Calculations on K2Pt4SeS5 (Cm) (on the lattice of Rb2Pt4SeS5) with DFT-HSE06 (remark: doubtful: two programs disagree under PBEsol) yield a hole conductivity effective mass (directional harmonic mean) of 1.664 m₀. Calculations on LiZn2ScO4 (lithium zinc scandium oxide) (Ama2) with AM05 (remark: doubtful) yield a hole conductivity effective mass (directional harmonic mean) of 3.402 m₀.